DFT results

We ran r2SCAN+rVV10 on a surface N atom (bonded to 2 H and Si, and to Al of the adsorbate; donating an H bond to N; level with the adsorbate-free surface's top heavy atom; one of 2 alike) beside the adsorbed product of the step N-H* + AlMe2(OiPr) → N-AlMe(OiPr)* + CH4 on (0001)-oriented β-Si₃N₄ with surface concentrations of 6.0 × 10¹⁴ NH₂/cm² and 6.0 × 10¹⁴ NH/cm² (adsorbed at a surface density of 0.67 × 10¹⁴ per cm²) (remark: the product may have lower forms) and found that its N–H bond length is 1.02 Å, its N–Si bond length is 1.78 Å, its surface–adsorbate N–Al bond length is 2.26 Å and its H-to-acceptor separation in the H bond donated to nitrogen is 2.25 Å.